Compound	Symmetry	Method	Result
tetragonal KLiZnS$_{2}$	I$\bar{4}$m2, #119	r²SCAN	electronic permittivity 4.08; lowest optical vibration 80 cm⁻¹; highest vibration at Γ, with the longitudinal shift 458 cm⁻¹; frequency of Li in step with its own copies 402 cm⁻¹
KTl(CN)4	I41/a	r²SCAN	electronic permittivity 2.32; lowest optical vibration at Γ 46 cm⁻¹; highest vibration at Γ, with the longitudinal shift 2243 cm⁻¹
tetragonal Tl$_{2}$CdGeTe$_{4}$	I$\bar{4}$2m, #121	r²SCAN	electronic permittivity 11.97
orthorhombic CsYHgSe$_{3}$	Cmcm, #63	r²SCAN	electronic permittivity 5.62
monoclinic Mo$_{2}$O$_{6}$·H$_{2}$O	P2$_{1}$, #4	r²SCAN	electronic permittivity 4.07
triclinic NaC$_{4}$N$_{3}$	P$\bar{1}$, #2	r²SCAN	electronic permittivity 2.40; lowest optical vibration at Γ 50 cm⁻¹; highest vibration at Γ, with the longitudinal shift 2304 cm⁻¹
orthorhombic PbLuCuSe$_{2}$S	Pnma, #62	r²SCAN	electronic permittivity 9.75; lowest optical vibration at Γ 15 cm⁻¹; highest vibration at Γ, with the longitudinal shift 287 cm⁻¹
Hf3GeO8	P2	r²SCAN	electronic permittivity 4.41; lowest optical vibration at Γ 99 cm⁻¹; highest vibration at Γ, with the longitudinal shift 789 cm⁻¹; mean frequency of the polar vibrations 184 cm⁻¹